ferroelectric orthorhombic zirconium(IV) oxide, -0.5% biaxial strain in the (010) plane by DFT (PBEsol) → ΔE vs. the undeformed cell 0.674 meV/atom, average in-plane stress (tensile positive) -1.930 GPa
B20 CoSi [P213], -1.5% uniaxial strain along [111] by DFT (PBEsol) → ΔE vs. the undeformed cell 2.565 meV/atom, uniaxial stress (tension positive) -5.239 GPa
W4SeTe7 [Cm], -0.8% uniaxial strain along [001] by r²SCAN+rVV10 → ΔE vs. the undeformed cell 0.703 meV/atom, uniaxial stress (tension positive) -1.127 GPa
AlB2N3 [P3m1], +1% uniaxial strain along [11-20], other dimensions held by r2SCAN meta-GGA → ΔE vs. the undeformed cell 1.126 meV/atom, uniaxial stress (tension positive) 5.467 GPa